gas-phase ligand exchange Mo((CH3)3CN)2Cl2 + AlH3 → MoH((CH3)3CN)2Cl + AlH2Cl
functional: transition-state theory with Eckart tunneling on ωB97M-V//ωB97X-D3(BJ)
remark: not checked against measurements; in ωB97M-V at 300 °C it's limited by collisions, so only an upper bound; overstated, as the saddle lies below the reactants; the pair may be trapped as a complex
log10 of the fraction of collisions leading to reaction at 100 °C (high-pressure limit): 0.0
log10 of the fraction of collisions leading to reaction at 200 °C (high-pressure limit): 0.0
log10 of the fraction of collisions leading to reaction at 300 °C (high-pressure limit): 0.0
log10 of the fraction of collisions leading to reaction at 400 °C (high-pressure limit): 0.0

the gas-phase ligand exchange Rh(hfac)(CO)2 + Al(CH3)2Cl → RhCl(CO)2 + Al(hfac)(CH3)2, hfac: hexafluoroacetylacetonate
functional: transition-state theory with Eckart tunneling on ωB97M-V//ωB97X-D3(BJ)
remark: not checked against measurements; overstated, as the saddle lies below the reactants
log10 of the fraction of collisions leading to reaction at 100 °C (high-pressure limit): -0.4
log10 of the fraction of collisions leading to reaction at 200 °C (high-pressure limit): -1.3
log10 of the fraction of collisions leading to reaction at 300 °C (high-pressure limit): -2.2
log10 of the fraction of collisions leading to reaction at 400 °C (high-pressure limit): -2.8

the gas-phase protolysis Ta((CH3)3CN)(N(CH3)2)3 + N2H4 → Ta((CH3)3CN)(N(CH3)2)2(NH2NH) + HN(CH3)2
functional: transition-state theory with Eckart tunneling on ωB97M-V//ωB97X-D3(BJ)
remark: this method missed its lab check on rates
log10 of the fraction of collisions leading to reaction at 100 °C (high-pressure limit): -7.1
log10 of the fraction of collisions leading to reaction at 200 °C (high-pressure limit): -6.9
log10 of the fraction of collisions leading to reaction at 300 °C (high-pressure limit): -6.8
log10 of the fraction of collisions leading to reaction at 400 °C (high-pressure limit): -6.6

gas-phase reaction MoH2Cp2 + Si(OCH3)(OSiH3)3 → MoH(OSi(OSiH3)3)Cp2 + CH4, second reactant: a molecular model of a methoxy group; surface modeled: silica
functional: transition-state theory with Eckart tunneling on ωB97M-V//ωB97X-D3(BJ)
remark: not checked against measurements
log10 of the fraction of collisions leading to reaction at 100 °C (high-pressure limit): -45.8
log10 of the fraction of collisions leading to reaction at 200 °C (high-pressure limit): -37.8
log10 of the fraction of collisions leading to reaction at 300 °C (high-pressure limit): -32.5
log10 of the fraction of collisions leading to reaction at 400 °C (high-pressure limit): -28.7

gas-phase protolysis SiH<sub>2</sub>(N(CH<sub>3</sub>)<sub>2</sub>)(NH<sub>2</sub>) + NH<sub>3</sub> → SiH(N(CH<sub>3</sub>)<sub>2</sub>)(NH<sub>2</sub>)<sub>2</sub> + H<sub>2</sub>
functional: transition-state theory with Eckart tunneling on ωB97M-V//ωB97X-D3(BJ)
remark: this method missed its lab check on rates
log10 of the fraction of collisions leading to reaction at 100 °C (high-pressure limit): -23.4
log10 of the fraction of collisions leading to reaction at 200 °C (high-pressure limit): -19.8
log10 of the fraction of collisions leading to reaction at 300 °C (high-pressure limit): -17.3
log10 of the fraction of collisions leading to reaction at 400 °C (high-pressure limit): -15.5

the gas-phase ligand exchange WOF4 + BCl3 → WOClF3 + BCl2F
functional: transition-state theory with Eckart tunneling on ωB97M-V//ωB97X-D3(BJ)
remark: not checked against measurements
log10 of the fraction of collisions leading to reaction at 100 °C (high-pressure limit): -7.5
log10 of the fraction of collisions leading to reaction at 200 °C (high-pressure limit): -7.0
log10 of the fraction of collisions leading to reaction at 300 °C (high-pressure limit): -6.7
log10 of the fraction of collisions leading to reaction at 400 °C (high-pressure limit): -6.4

gas-phase oxidative addition NbCp(CO)3 + CH3OH → NbH(CH3O)Cp(CO)3
functional: transition-state theory with Eckart tunneling on ωB97M-V//ωB97X-D3(BJ)
remark: this method missed its lab check on rates; may be far slower at low pressure
log10 of the fraction of collisions leading to reaction at 100 °C (high-pressure limit): -11.0
log10 of the fraction of collisions leading to reaction at 200 °C (high-pressure limit): -9.9
log10 of the fraction of collisions leading to reaction at 300 °C (high-pressure limit): -9.2
log10 of the fraction of collisions leading to reaction at 400 °C (high-pressure limit): -8.6

gas-phase protolysis MoH2(EtCp)2 + HI → MoH(EtCp)2I + H2
functional: transition-state theory with Eckart tunneling on ωB97M-V//ωB97X-D3(BJ)
remark: this method missed its lab check on rates
log10 of the fraction of collisions leading to reaction at 100 °C (high-pressure limit): -14.2
log10 of the fraction of collisions leading to reaction at 200 °C (high-pressure limit): -12.1
log10 of the fraction of collisions leading to reaction at 300 °C (high-pressure limit): -10.6
log10 of the fraction of collisions leading to reaction at 400 °C (high-pressure limit): -9.6